* ordered Hf0.5Ti0.5Ag(110) surface (space group #99), 4.7 Å film: r2SCAN+SOC (remark: doubtful: it includes the strain energy of another functional's geometry) surface energy 1.65 J/m2